DFT results

With r²SCAN, we obtain for orthorhombic CoMg2Sc3 (Cmmm) a zz component of the Mg electric-field-gradient tensor in its principal axis system of 0.78 ×10²¹ V/m², an EFG asymmetry (Mg) of 0.45, an abs(CQ) for Mg of 3.76 MHz, a highest Mg NQR frequency of 1.09 MHz, a zz component of the Co electric-field-gradient tensor in its principal axis system of -1.93 ×10²¹ V/m² and an EFG asymmetry (Co) of 0.56. With r²SCAN, we obtain for KCuHF6 (P1) a zz component of the K electric-field-gradient tensor in its principal axis system of 1.39 ×10²¹ V/m², an EFG asymmetry (K) of 0.93, an abs(CQ) for K of 2.02 MHz, a highest K NQR frequency of 1.15 MHz, a zz component of the Cu electric-field-gradient tensor in its principal axis system of -3.72 ×10²¹ V/m² and an EFG asymmetry (Cu) of 0.09. Calculations on tetragonal AgRuLa2N (P4/mmm) with r²SCAN yield a zz component of the La electric-field-gradient tensor in its principal axis system of -19.5 ×10²¹ V/m², an EFG asymmetry (La) of 0.57, an abs(CQ) for La of 97.2 MHz, a highest La NQR frequency of 20.1 MHz, a zz component of the Ru electric-field-gradient tensor in its principal axis system of -17.1 ×10²¹ V/m² and an EFG asymmetry (Ru) of 0.00. With r²SCAN+rVV10, we obtain for orthorhombic C14H18N3OP (Cmc2_1) a zz component of the P electric-field-gradient tensor in its principal axis system of -3.49 ×10²¹ V/m², an EFG asymmetry (P) of 0.31, a zz component of the O electric-field-gradient tensor in its principal axis system of 7.95 ×10²¹ V/m², an EFG asymmetry (O) of 0.18, an abs(CQ) for O of 4.92 MHz and a highest O NQR frequency of 1.47 MHz. With r²SCAN+rVV10, we obtain for hexagonal Ni2Ac2I (P-6m2) a zz component of the Ac electric-field-gradient tensor in its principal axis system of -6.91 ×10²¹ V/m², an EFG asymmetry (Ac) of 0.00, a zz component of the I electric-field-gradient tensor in its principal axis system of 12.6 ×10²¹ V/m², an EFG asymmetry (I) of 0.00, an abs(CQ) for I of 209 MHz and a highest I NQR frequency of 62.8 MHz. Calculations on monoclinic Np2UK2S6 (C2/m) with r²SCAN+rVV10 yield a zz component of the K electric-field-gradient tensor in its principal axis system of -1.41 ×10²¹ V/m², an EFG asymmetry (K) of 0.01, an abs(CQ) for K of 2.06 MHz and a highest K NQR frequency of 1.03 MHz. With r²SCAN, we obtain for orthorhombic IrCaGe2 (Cmcm) a zz component of the Ca electric-field-gradient tensor in its principal axis system of -3.07 ×10²¹ V/m², an EFG asymmetry (Ca) of 0.80, an abs(CQ) for Ca of 3.03 MHz, a highest Ca NQR frequency of 0.605 MHz, a zz component of the Ge electric-field-gradient tensor in its principal axis system of 9.57 ×10²¹ V/m² and an EFG asymmetry (Ge) of 0.44. Calculations on tetragonal BiSnCa2 (P4/mmm) with r²SCAN+rVV10 yield a zz component of the Ca electric-field-gradient tensor in its principal axis system of 1.14 ×10²¹ V/m², an EFG asymmetry (Ca) of 0.51, an abs(CQ) for Ca of 1.13 MHz, a highest Ca NQR frequency of 0.235 MHz, a zz component of the Sn electric-field-gradient tensor in its principal axis system of -26.3 ×10²¹ V/m² and an EFG asymmetry (Sn) of 0.00.